First-principles data

[optB88-vdW//r2SCAN+rVV10] amorphous Al2O3 with 7.2 OH per nm², reaction O-H* + SiH3Cl → O-SiH3* + HCl, 1.11 nm² cell (remark: r2SCAN+rVV10 missed its lab check on barriers; a higher saddle may lie on the way; includes a surface proton's move; one patch of a glass that a learned potential made; other bonds change too; the saddle may be that of another motion; the slab has a lower form): Ea from the adsorbed state = 0.71 eV
[r2SCAN on r2SCAN+rVV10 geometries] a-SiOCN (11 at.% H, Si40O40N18C10H14 supercell), reaction Si-N + HF → Si-F + H-N of one molecule with one Si-N bond, at the bond with the lowest TS energy found (remark: barely checked against measurements; the glass is a bond-switching model; probably about 0.2 eV too low, to judge by coupled cluster on molecules; the molecule may have easier ways to react): Ea (from the molecule's lowest state next to the bond) = 0.71 eV
[ωB97M-V//r2SCAN+rVV10 with a CCSD(T) cluster correction] Si(100)-(2×1), with one H on each dimer atom, etch step (*Si)2(*SiH)SiH + H2O(g) + H2O(g) → (*Si)2SiH(OH) + *SiH2 + H2O(g) (H2O breaking the Si-Si dimer bond, with a second H2O as the proton's relay), 1.18 nm² cell (remark: r2SCAN+rVV10 missed its lab check on barriers): intrinsic activation energy (relative to the adsorbed reactant) = 1.40 eV, relative energy of the transition state, with the separated reactants as zero = 0.87 eV, reverse activation energy from the adsorbed products = 1.97 eV
[r2SCAN+rVV10] clean Ge(001)-(2×1) apart from the reaction site, reaction PH2* → PH* + H* (decomposition of an adsorbed fragment; the group's H moves to a surface Ge atom that is two bonds from its site, and its P atom bonds to a surface Ge atom that is two bonds from its site) at the two atoms of one dimer (Ge-PH2 and Ge-H), surface supercell of 2.56 nm² (remark: this method missed its lab check on barriers; a bare dimer is flat rather than buckled in some state; a spin crossing wasn't calculated): activation energy = 1.21 eV, reverse barrier height Eb,rev = 0.78 eV
[HSE06-D3(BJ)//r2SCAN+rVV10] AlN(0001), with NH2 on three in four of the top Al atoms and NH3 on the rest, carrying the product of Mo(CO)6 → Mo(CO)5* + CO, reaction Mo(CO)5* + H2 → Mo(CO)4(H2)* + CO, supercell area of 1.00 nm² (remark: not checked against measurements; a lower path may exist; the ligand could probably leave far faster unaided; the polar slab has an unscreened field; the saddle may be that of another motion): Ea from the adsorbed state = 1.33 eV, transition-state level, with the zero of energy at the separated reactants = 1.24 eV
[RPBE//r2SCAN+rVV10] otherwise H-covered Si(001)-2×1, reaction Cl* + H* → HCl(g) (recombinative desorption) at neighbouring atoms of two dimers in one row (Si-Cl and C-H), 2.36 nm² cell (remark: r2SCAN+rVV10 missed its lab check on barriers; a higher saddle may lie on the way; a lower path may exist; other bonds change too; the saddle may be that of another motion; the surface rearranged as it relaxed): activation energy = 3.29 eV, reverse activation energy from the adsorbed products = 0.07 eV, overall barrier height, largest energy difference between any state and a later, higher one, counting desorption = 3.29 eV
[rev-vdW-DF2//r2SCAN+rVV10] otherwise clean Si(001)-2×1 with rebonded SB steps, reaction Br* + H* → HBr(g) (recombinative desorption) at two neighbouring rebonded atoms at a step's foot (Si-Br and Ge-H), 4.73 nm² cell (remark: r2SCAN+rVV10 missed its lab check on barriers; a structure isn't fully relaxed; no saddle was found; the steps were kept buckled, though a level form with spins is lower in some methods): activation energy = 2.33 eV
[RPBE//r2SCAN+rVV10] α-cristobalite SiO2(101) with 4.9 single Si-OH groups per nm², reaction O-AlMe2* + N2H4 → O-AlMe(NHNH2)* + CH4 (co-reactant's ligand exchange; following O-H* + AlMe3 → O-AlMe2* + CH4; the grafted Al is bonded to one O and one OH of the surface), surface supercell of 1.63 nm² (remark: r2SCAN+rVV10 missed its lab check on barriers): activation barrier from the adsorbed state = 1.08 eV, ΔE‡ measured from the infinitely separated reactants = 0.30 eV, reverse activation energy from the adsorbed products = 0.57 eV